Task: estimate the ωB97M-V/C-PCM//B3LYP-D4 with no outer waters result for the formation of the neutral complex [Cu(C4H5NO4)(H2O)3] from [Cu(H2O)6]²⁺ and C4H5NO4²⁻ with release of 3 H2O in aqueous solution (ligand, in any protonation state: iminodiacetate) (remark: the same calculation in ωB97M-V/SMD missed its lab check).
Answer: log₁₀ K_bind (25 °C) 35.8

Task: estimate the harmonic transition-state theory on RPBE//rev-vdW-DF2 result for Al(CH3CH(CH2)CH3)3F* → Al(CH3CH(CH2)CH3)3* + F* on the Al-terminated RuAl(100) surface (remark: only an estimate, as no saddle converged).
Answer: log10 of the forward rate constant in s⁻¹ at 200 °C 5.2, log10 of the forward rate constant in s⁻¹ at 300 °C 6.5, log10 of the forward rate constant in s⁻¹ at 400 °C 7.5 and lg(k_rev/s⁻¹) at 300 °C, site-normalised, unit coverages 13.1

Task: estimate the HSE06-D3(BJ)//r2SCAN+rVV10 result for the reaction HfCl4 → HfCl3* + Cl* (dissociative adsorption) on bare bixbyite In2O3(111) (1.78 nm² surface cell) (remark: r2SCAN+rVV10 missed its lab check on barriers; a lower path may exist; other bonds change too).
Answer: activation energy relative to the initial point of the path 0.21 eV, apparent activation energy (TS relative to the separated reactants) -2.85 eV and reverse reaction barrier 0.15 eV

Q: What does ωB97M-V//ωB97X-D3(BJ) give for gaseous AlMe2(SH) (name: dimethyl(sulfanyl)aluminium) (remark: not checked against measurements)?
A: The VIE is 9.81 eV, the adiabatic ionization energy is 9.21 eV, the EA_adiab is 0.07 eV and the first VDE of the corresponding monoanion is 0.94 eV.

Q: What does ωB97X-D3(BJ) give for the gas-phase silylation Ni(CH2CHCH2)Cp + Si2H6 → Ni(SiH3)Cp + SiH3CH2CHCH2?
A: The entropy of activation at 298 K and 1 bar (singlet pathway, from separated reactants) is -170.1 J/(mol K) and the ZPE contribution to ΔH‡ relative to the separated reactants on the singlet surface is 7.3 kJ/mol.

Q: What does HSE06 on r2SCAN geometries give for an O atom (bonded to 1 In and 2 Ga; to 2 Ga without the defect; 2.81 Å from the defect) at an O vacancy holding one H (charge +1; as H on metal; the missing O was bonded to 1 In and 2 Ga; nearest metals Ga at 1.8 Å, Ga at 2.0 Å, In at 2.5 Å, In at 3.2 Å and Zn at 3.2 Å) in InGaZnO4 (amorphous, quench rate = 270 K/ps) (remark: such values missed their lab check; a learned potential made the glass; includes a lasting rearrangement of the glass)?
A: The ¹⁷O QCC (C_Q) is 5.50 MHz.

Q: What does ωB97M-V/SMD//B3LYP-D4 give for HF2⁻-induced Si–O bond breaking in the oxidized-SiGe model compound Si(OH)3-OGe(OH)3 in water (with 3 extra explicit water molecules and 1 M etchant, via an associative route) (remark: this method missed its lab check)?
A: The ΔEel(separated reactants → reactant complex) is -69.6 kJ/mol, the ΔEel(separated reactants → TS1, Si–F formation + H transfer) is -43.3 kJ/mol, the electronic energy of the first intermediate (adduct) relative to the separated reactants is -67.6 kJ/mol, the electronic energy of the second saddle point (H transfer) relative to the separated-reactant asymptote is -56.6 kJ/mol, the Eel(INT2, adduct) − Eel(separated reactants) is -60.8 kJ/mol and the electronic energy of the third transition state (Si–O bond breaking) with respect to the separated reactants is -57.1 kJ/mol.

Task: estimate the one-shot HSE06 on r2SCAN+rVV10 orbitals and geometries result for a free-standing (100) film of 6 cation layers cut from polar orthorhombic (Pca21) ZrO2 (polar axis c, 1×2 cell, bare, doped with 2 Gd for Zr and 1 O vacancy per 51 Å² cell, dopants in the middle layers) (remark: not checked against measurements; the doped film is only metastable).
Answer: solution energy E_sol referenced to C-type Gd2O3 and monoclinic ZrO2 0.629 eV per Gd

Task: estimate the detailed balance with unit sticking on r2SCAN+rVV10//rev-vdW-DF2 result for TiCl4 adsorbed on Si/Ti-terminated C54-TiSi2(131) (axes a < b < c) (remark: the same calculation in rev-vdW-DF2 missed its lab check on binding energies).
Answer: log₁₀ of the desorption rate coefficient in s⁻¹ at 200 °C -19.1, log₁₀ of the desorption rate coefficient in s⁻¹ at 300 °C -12.8 and log₁₀ of the desorption rate coefficient in s⁻¹ at 400 °C -8.4

Task: estimate the LDA on r2SCAN geometries result for 1/2[1-10](111) slip in cubic zinc(II) selenide (F-43m) (shuffle-set slip, εzz = −3% (z along the slip-plane normal), with the work term for the corresponding constant stress) (remark: not checked against measurements).
Answer: γus (normal relaxation only) 852 mJ/m²

Task: estimate the optB88-vdW//rev-vdW-DF2 result for the elementary step NHNH* + * → NHN* + H* on Ni(111) (remark: not checked against measurements).
Answer: reaction energy with each species adsorbed separately -0.14 eV

Task: estimate the HSE06-D3//r2SCAN+rVV10 result for HfI4 adsorbed on β-Si3N4(0001) with 6.0 F and 6.0 NH per nm² (coverage 0.67 per nm², intact) (remark: not checked against measurements).
Answer: adsorbate binding energy Eb (more negative = stronger binding) -0.86 eV

Task: estimate the ωB97X-D3(BJ) result for gaseous Ir(PF3) (name: (trifluorophosphine)iridium).
Answer: Hirshfeld charge on Ir -0.03 e, Hirshfeld charge on coordinated phosphorus trifluoride 0.03 e, integrated spin density on the Ir atom (Hirshfeld partitioning) 1.02 and Hirshfeld spin population on the trifluorophosphine ligand -0.01

Q: What does transition-state theory on r2SCAN+rVV10 give for the reaction O-H* + (O)2SiH(NMe2)* → (O)3SiH* + HNMe2 (later ligand exchange; following O-H* + SiH(NMe2)3 → O-SiH(NMe2)2* + HNMe2 and then O-H* + O-SiH(NMe2)2* → (O)2SiH(NMe2)* + HNMe2; the grafted Si is bonded to two O of the surface) on amorphous SiO2 with an areal OH density of 4.1 groups/nm² (1.45 nm² surface cell) (remark: this method missed its lab check on barriers; may be largely strain; one patch of a glass that a learned potential made; the products lie above the transition state)?
A: The lg(k/s⁻¹) at 100 °C is 3.7, the lg(k/s⁻¹) at 200 °C is 5.4, the lg(k/s⁻¹) at 300 °C is 6.5 and the lg(k/s⁻¹) at 400 °C is 7.3.

Task: estimate the r2SCAN result for the Al_B-Vac_B complex in c-boron nitride (in the lowest-lying minimum on its diffusion path) (remark: a rival form or path lies close; not checked against measurements).
Answer: min eig(Pij), elastic dipole tensor, q = -3, EF − E_VBM = 0 (positive for expansion) 20.7 eV, intermediate principal value of the elastic dipole tensor (positive = expansive) for charge state -3, Fermi level at the VBM 31.2 eV and elastic dipole tensor, max. principal value (q = -3, EF at VBM, > 0 for expansion) 35.4 eV

Q: What does r2SCAN+rVV10 give for the reaction Ti-O + H2O → Ti-OH + H-O of one molecule with one Ti-O bond in TiO2 (amorphous) (a single 1.82 Å bond, picked for its low product energy, between the attacked Ti (bound to 5 O) and the leaving O (bound to 2 Ti, bond angle 146°)) (remark: a learned potential made the glass; the attacked bond doesn't fully break)?
A: The computed HOMO–LUMO gap of the transition-state cell at Γ is 3.00 eV and the computed Eg (supercell, Γ, product state) is 2.97 eV.

Q: What does transition-state theory on r2SCAN+rVV10 give for bis(ethylcyclopentadienyl)ruthenium adsorbed on a full inhibitor layer of bis(dimethylamino)dimethylsilane (bound by SiMe2(NMe2)2 + 2 H* → SiC4H13N* + C2H7N; 2.0 per nm²) on OH-terminated a-WO3 (4.1 OH/nm²) as a model for tungsten native oxide (1.46 nm² periodic slab, gas held at 10 Pa) (remark: not checked against measurements; one patch of a glass that a learned potential made; with estimated vibrations)?
A: The log10(equilibrium coverage) of the molecularly adsorbed species at 250 °C, as a fraction of sites and with reactions neglected is -7.3.

Q: What does a collision-limit estimate on ωB97M(2)//PBE0-D3(BJ) give for the gas-phase reaction Bi(SiMe3)3 → Bi(SiMe3)2 + SiMe3 (remark: not checked against measurements)?
A: The common logarithm of an upper bound on the high-pressure-limit rate constant in s⁻¹ at 200 °C is -6.5, the common logarithm of an upper bound on the high-pressure-limit rate constant in s⁻¹ at 300 °C is -1.8 and the common logarithm of an upper bound on the high-pressure-limit rate constant in s⁻¹ at 400 °C is 1.5.

Task: estimate the r2SCAN-D4//ωB97X-D3(BJ) result for gas-phase SiF2(NH3) fragmenting into SiF(NH3) and atomic fluorine (remark: not checked against measurements).
Answer: bond dissociation energy at 0 K 6.36 eV

Q: What does r2SCAN give for O vacancy with 2 added H atoms near the amorphous Al2O3/amorphous InGa3Zn2O8 interface (1.2 Å from interface 1 on the amorphous Al2O3 side) (remark: one site in one model; shallow levels aren't counted; the passivant doesn't stay bonded at the defect; includes a wider rearrangement of the stack; its depth differs with its charge)?
A: The equilibrium trap charge state with EF at Ev of a-InGa3Zn2O8 is 4 e and the charge state of lowest formation energy at the conduction band minimum of amorphous InGa3Zn2O8 is 2 e.

Q: What does ωB97M-V//ωB97X-D3(BJ) give for gaseous BHCl (name: chlorohydridoboron)?
A: The B 2p weight in the excess-electron MO of the relaxed anion is 49 %, the B 2s weight in the excess-electron MO of the relaxed anion is 30 %, the Cl 3p weight in the excess-electron MO of the relaxed anion is 9 %, the weight of the relaxed anion's excess-electron orbital outside the span of the occupied free-atom shells is 8 % and the r_rms (added-electron orbital, anion at its optimized geometry) is 1.7 angstrom.

Q: What does ωB97M-V//PBE0-D3(BJ) give for the gas-phase reaction MoCp(CO)2(NO) → MoCp(CO)2 + NO (remark: not checked against measurements; unsure, as CCSD(T) disagrees; a ground state's spin is unsure)?
A: The bond-breaking enthalpy at 298 K is 302.0 kJ/mol, the reaction free energy at 298 K and 1 bar is 251 kJ/mol, the reaction free energy at 500 K and 1 bar is 214 kJ/mol and the reaction free energy at 700 K and 1 bar is 178 kJ/mol.

Task: estimate the r2SCAN + dilute-defect thermodynamics result for a Ti_Al center in tetragonal titanium trialuminide (I4/mmm) (Wyckoff multiplicity 2, site symmetry 4/mmm, D0_22 structure) (remark: not checked against measurements; uses lower magnetic states in which it wasn't relaxed).
Answer: apparent activation energy of defect formation at 300 °C in the perfectly stoichiometric compound 1.34 eV, Arrhenius formation energy at 300 °C in Al-rich material (0.2 at.% excess Al) 2.68 eV and Arrhenius formation energy at 300 °C in Ti-rich material (0.2 at.% excess Ti) 0.00 eV

Q: What does harmonic transition-state theory on RPBE//rev-vdW-DF2 give for the reaction Rh(cod)(Cp)* → Rh(cyclo[CCHCHCHCH])(cod)* + H* on Rh(111) precovered with 5.1 O per nm² (1.57 nm² cell, cod: 1,5-cyclooctadiene) (remark: the barrier may be too high, as the path starts above the reactants' lowest state; may be too fast, as any rise to the separated fragments isn't counted; the reactant is unbound in this method, so this means little)?
A: The log10 of the forward rate constant in s⁻¹ at 200 °C is 6.4, the log10 of the forward rate constant in s⁻¹ at 300 °C is 7.6 and the log10 of the forward rate constant in s⁻¹ at 400 °C is 8.4.

Task: estimate the r2SCAN+rVV10 result for the reaction MoO2Br2 → MoO2Br2* (between the inhibitors) at a full inhibitor layer of bis(dimethylamino)dimethylsilane (bound by SiMe2(NMe2)2 → SiC6H17N2* + ½ H2; 2.0 per nm²) on bare Mo(110) (1.54 nm² cell) (remark: not checked against measurements; the inhibitors move aside, over an unknown barrier).
Answer: ΔE_rxn (separated reactants → adsorbed products) -4.56 eV

Task: estimate the rev-vdW-DF2//r2SCAN+rVV10 result for the reaction BH3(g) → BH2* + H* (dissociative adsorption) at the two atoms of one dimer (bare Ge and bare Ge) on clean Ge(001)-2×1 with +1.5% in-plane biaxial strain (2.64 nm² surface cell) (remark: not checked against measurements).
Answer: reactant adsorption energy (negative if bound) -1.20 eV

Q: What does HSE06-D3//r2SCAN+rVV10 give for HfCl4 adsorbed on bare zinc-blende ZnS(110) (molecular adsorption, coverage 0.82 nm⁻²) (remark: the same calculation in r2SCAN+rVV10 missed its lab check)?
A: The adsorbate binding energy Eb (more negative = stronger binding) is -1.58 eV.

Task: estimate the rev-vdW-DF2 result for AlH2(CH2CHCH2)* → AlH2* + CH2CHCH2* on Al/Ni-terminated NiAl(110) (remark: this method missed its lab check).
Answer: activation barrier relative to the adsorbed reactant 0.57 eV and energy of the activated complex relative to the reactant in the gas phase -1.55 eV

Q: What does harmonic transition-state theory on r2SCAN+rVV10//rev-vdW-DF2 give for cyclo[C(CH(CH2)(CH3))CHCHC(CH3)CHCH]* → cyclo[C(C(CH2)(CH3))CHCHC(CH3)CHCH]* + H* on Ru(10-15) (remark: the same calculation in rev-vdW-DF2 missed its lab check on barriers)?
A: The log10 of the forward rate constant in s⁻¹ at 200 °C is 10.0, the log10 of the forward rate constant in s⁻¹ at 300 °C is 10.5, the log10 of the forward rate constant in s⁻¹ at 400 °C is 10.8 and the lg(k_rev/s⁻¹) at 300 °C, site-normalised, unit coverages is 2.9.

Q: What does PBEsol on HSE06 geometries give for a Mg_Ti center in tetragonal strontium titanium oxide (I4/mcm) (charge -1, spin 1/2, about C1 symmetry, nucleus: O with 1 Ti at 1.95 Å, 1 Mg at 2.10 Å and 2 Sr at 2.57 to 2.61 Å, with the most spin) (remark: this charge is never the stable one; some of the distortion may be the host's own)?
A: The ¹⁷O Fermi contact term is -19.4 MHz, the ¹⁷O anisotropic HFCC A_aniso (A∥ = A_iso + 2A_aniso) is -56.2 MHz, the ¹⁷O CQ is -6.10 MHz and the local spin population from Voronoi analysis is 0.378 electrons.

Q: What does HSE06 give for W on Ga's site in β-Ga2O3 (C2/m) (on the Ga site with 6 O neighbours at a mean 2.00 Å, net spin 2 μB at charge +1 and 3 μB at charge 0) (remark: the carrier changes its orbital on the way; such barriers missed their lab check, and real ones can be far lower)?
A: The classical activation energy for electron capture at charge +1, from the CC diagram is 0.16 eV.

Q: What does transition-state theory on ωB97M-V//r2SCAN+rVV10 give for the reaction O-H* + MoOCl4 → O-MoCl4(OH)* on a-Ta2O5 slab with 4.7 surface OH per nm² (1.27 nm² periodic slab, gas held at 10 Pa) (remark: r2SCAN+rVV10 missed its lab check on sticking probabilities; includes a surface proton's move; one patch of a glass that a learned potential made; the product can fall back, so it assumes a further step that takes 1 s; the slab has a lower form; with estimated vibrations)?
A: The log10 of the net turnover frequency in s⁻¹ at 150 °C, neglecting competing reactions is -11.5, the log10 of the net turnover frequency in s⁻¹ at 250 °C, neglecting competing reactions is -9.4, the log10 of the net turnover frequency in s⁻¹ at 350 °C, neglecting competing reactions is -8.9 and the log10 of the net turnover frequency in s⁻¹ at 450 °C, neglecting competing reactions is -9.5.